DFT results

With DFT (r2SCAN), we obtain for SnPd<sub>2</sub>Dy (space group Fm-3m, no. 225) a superconducting Tc at mu* = 0.10 in the absence of 4f moments of 6.4 K and a superconducting Tc at mu* = 0.16 in the absence of 4f moments of 5.0 K. Calculations on AuCu3-type Tl<sub>3</sub>Tm with DFT (r2SCAN) yield a superconducting Tc at mu* = 0.10 in the absence of 4f moments of 2.1 K and a superconducting Tc at mu* = 0.16 in the absence of 4f moments of 1.0 K. With DFT (r2SCAN), we obtain for TbHg (space group Pm-3m) a superconducting Tc at mu* = 0.10 in the absence of 4f moments of 2.1 K and a superconducting Tc at mu* = 0.16 in the absence of 4f moments of 1.0 K. With DFT (r2SCAN), we obtain for GaNd<sub>3</sub> (space group Pm-3m, no. 221) a superconducting Tc at mu* = 0.10 in the absence of 4f moments of 13 K and a superconducting Tc at mu* = 0.16 in the absence of 4f moments of 11 K. With DFT (r2SCAN), we obtain for NiHoGe<sub>3</sub> (space group Cmmm, no. 65) a superconducting Tc at mu* = 0.10 in the absence of 4f moments of 1.1 K and a superconducting Tc at mu* = 0.16 in the absence of 4f moments of 0.26 K. With DFT (r2SCAN), we obtain for Al<sub>7</sub>Au<sub>3</sub>Pr (space group R-3c, no. 167) a superconducting Tc at mu* = 0.10 in the absence of 4f moments of 0.00 K and a superconducting Tc at mu* = 0.16 in the absence of 4f moments of 0.00 K. With DFT (r2SCAN), we obtain for RhNdSi<sub>2</sub> (space group Cmcm, no. 63) a superconducting Tc at mu* = 0.10 in the absence of 4f moments of 5.3 K and a superconducting Tc at mu* = 0.16 in the absence of 4f moments of 2.6 K. Calculations on SnNi<sub>2</sub>Pr<sub>2</sub> (space group Immm, no. 71) with DFT (r2SCAN) yield a superconducting Tc at mu* = 0.10 in the absence of 4f moments of 0.96 K and a superconducting Tc at mu* = 0.16 in the absence of 4f moments of 0.25 K. Calculations on InPtTb (space group P-62m, no. 189) with DFT (r2SCAN) yield a superconducting Tc at mu* = 0.10 in the absence of 4f moments of 4.4 K and a superconducting Tc at mu* = 0.16 in the absence of 4f moments of 2.4 K. With DFT (r2SCAN), we obtain for TmAl (space group Pbcm) a superconducting Tc at mu* = 0.10 in the absence of 4f moments of 0.45 K and a superconducting Tc at mu* = 0.16 in the absence of 4f moments of 0.00 K. With DFT (r2SCAN), we obtain for InAuNd (space group P-62m, no. 189) a superconducting Tc at mu* = 0.10 in the absence of 4f moments of 0.00 K and a superconducting Tc at mu* = 0.16 in the absence of 4f moments of 0.00 K. Calculations on Ga<sub>2</sub>Ni<sub>6</sub>Tm<sub>3</sub> (space group Im-3m, no. 229) with DFT (r2SCAN) yield a superconducting Tc at mu* = 0.10 in the absence of 4f moments of 0.41 K and a superconducting Tc at mu* = 0.16 in the absence of 4f moments of 0.00 K. Calculations on NiSmGe<sub>3</sub> (space group Cmmm, no. 65) with DFT (r2SCAN) yield a superconducting Tc at mu* = 0.10 in the absence of 4f moments of 0.82 K and a superconducting Tc at mu* = 0.16 in the absence of 4f moments of 0.15 K. Calculations on Rh<sub>7</sub>Er<sub>4</sub>Sb<sub>6</sub> (space group Im-3m, no. 229) with DFT (r2SCAN) yield a superconducting Tc at mu* = 0.10 in the absence of 4f moments of 1.2 K and a superconducting Tc at mu* = 0.16 in the absence of 4f moments of 0.28 K. With DFT (r2SCAN), we obtain for AgPrSb<sub>2</sub> (space group P4/nmm, no. 129) a superconducting Tc at mu* = 0.10 in the absence of 4f moments of 0.12 K and a superconducting Tc at mu* = 0.16 in the absence of 4f moments of 0.00 K. With DFT (r2SCAN), we obtain for ErAu3 (space group Pmmn) a superconducting Tc at mu* = 0.10 in the absence of 4f moments of 0.10 K and a superconducting Tc at mu* = 0.16 in the absence of 4f moments of 0.00 K.